According to DFT-HSE06, the vacancy–boron complex (V_Si–B_C) in 4H-SiC (remark: B_C–v_Si can rearrange into a lower defect) has a total magnetisation (charge state -3) of 0 Bohr magnetons. According to DFT-HSE06, the tantalum–silicon complex (Ta_Hf–Si_Hf) in ordered Hf0.5Zr0.5O2 (No. 7) (ordered arrangement of the alloy atoms) (remark: some electrons of Si_Hf–Ta_Hf(-2) may be the host's own) has a total magnetisation (charge state -2) of 1 Bohr magnetons. According to DFT-HSE06, the vacancy–sulfur complex (V_N–S_N) in c-BN (remark: S_N–v_N can rearrange into a lower defect) has a total magnetisation (charge state +2) of 0 Bohr magnetons and a total magnetisation (charge state +1) of 1 Bohr magnetons. According to DFT-HSE06, the vacancy–calcium complex (V_Al–Ca_Al) in AlN (remark: Ca_Al–v_Al(-4) may not be converged; Ca_Al–v_Al can rearrange into a lower defect) has a total magnetisation (charge state -4) of 0 Bohr magnetons. According to DFT-HSE06, the vacancy–vacancy complex (V_Se–V_Se) in ZnSe has a total magnetisation (charge state +4) of 0 Bohr magnetons, a total magnetisation (charge state +2) of 0 Bohr magnetons and a total magnetisation (charge state 0) of 0 Bohr magnetons. At the DFT-HSE06 level, F on O's site next to Zn on Al's site in alpha-Al2O3 (R-3c) shows a total magnetisation (charge state +1) of 1 Bohr magnetons, a total magnetisation (charge state 0) of 0 Bohr magnetons and a total magnetisation (charge state -2) of 0 Bohr magnetons. At the DFT-HSE06 level, the hydrogen–calcium complex (H_i–Ca_Hf) in m-HfO2 shows a total magnetisation (charge state -1) of 0 Bohr magnetons and a total magnetisation (charge state -3) of 0 Bohr magnetons. At the DFT-HSE06 level, N on O's site next to interstitial Na in α-quartz SiO2 (P3221) shows a total magnetisation (charge state +1) of 1 Bohr magnetons and a total magnetisation (charge state 0) of 0 Bohr magnetons.